{"compound": "D022 HfAl3", "space_group": "I4/mmm", "method": "r2SCAN meta-GGA", "bulk modulus B0 [GPa]": 114}
{"compound": "CuSb4Y2", "space_group": "P-4m2", "method": "r2SCAN+rVV10", "bulk modulus B0 [GPa]": 75}
{"compound": "Ca(AsF6)F", "space_group": "P-1", "method": "r2SCAN meta-GGA", "bulk modulus B0 [GPa]": 43}
{"compound": "Ba12Pd6Sn", "space_group": "Im-3", "method": "r2SCAN meta-GGA", "bulk modulus B0 [GPa]": 18}
{"compound": "Y2In5Ga", "space_group": "Pbam", "method": "r2SCAN meta-GGA", "bulk modulus B0 [GPa]": 62}
{"compound": "Eu3Cu2Zn2P4", "space_group": "P-3m1", "method": "r2SCAN meta-GGA", "bulk modulus B0 [GPa]": 76}
{"compound": "chalcopyrite AlCuSe2", "method": "r2SCAN meta-GGA", "bulk modulus B0 [GPa]": 72, "expt.": "bulk modulus 84 GPa (chalcopyrite)"}
{"compound": "CaO6Sc4", "space_group": "Cmcm", "method": "r2SCAN meta-GGA", "bulk modulus B0 [GPa]": 162}
{"compound": "In4IrNiY2", "space_group": "Amm2", "method": "r2SCAN meta-GGA", "bulk modulus B0 [GPa]": 97}
{"compound": "PdY", "space_group": "Pnma", "method": "r2SCAN meta-GGA", "bulk modulus B0 [GPa]": 90}
{"compound": "C10H8CoN2O6V2", "space_group": "P-1", "method": "r2SCAN+rVV10", "bulk modulus B0 [GPa]": 27}
{"compound": "CuS4TaV", "space_group": "Imma", "method": "r2SCAN meta-GGA", "bulk modulus B0 [GPa]": 98}
{"compound": "beta-Al9Mn3Si", "method": "r2SCAN meta-GGA", "bulk modulus B0 [GPa]": 117}
{"compound": "BaMoO3(SeO3)", "space_group": "P21/c", "method": "r2SCAN meta-GGA", "bulk modulus B0 [GPa]": 58}
{"compound": "Pd3In", "space_group": "Pm-3m", "method": "r2SCAN meta-GGA", "bulk modulus B0 [GPa]": 161}
{"compound": "Cs2TeSe4", "space_group": "C2/m", "method": "r2SCAN+rVV10", "bulk modulus B0 [GPa]": 19}
{"compound": "Mg2NiPt", "space_group": "I4/mmm", "method": "r2SCAN meta-GGA", "bulk modulus B0 [GPa]": 118}
{"compound": "Cu3Zn2", "space_group": "Fdd2", "method": "r2SCAN meta-GGA", "bulk modulus B0 [GPa]": 139}
{"compound": "MoSnTi2", "space_group": "Cmcm", "method": "r2SCAN meta-GGA", "bulk modulus B0 [GPa]": 152}
{"compound": "Ag3InF8", "space_group": "P1", "method": "r2SCAN meta-GGA", "bulk modulus B0 [GPa]": 33}
{"compound": "KSrAsO4·8H2O", "space_group": "I41md", "method": "r2SCAN meta-GGA", "bulk modulus B0 [GPa]": 41}
{"compound": "PtSr2Zn", "space_group": "R3m", "method": "r2SCAN+rVV10", "bulk modulus B0 [GPa]": 29}
{"compound": "N9OSi5Y3", "space_group": "Pbcm", "method": "r2SCAN meta-GGA", "bulk modulus B0 [GPa]": 185}
{"compound": "Ga6Mg2Sr", "space_group": "Immm", "method": "r2SCAN meta-GGA", "bulk modulus B0 [GPa]": 55}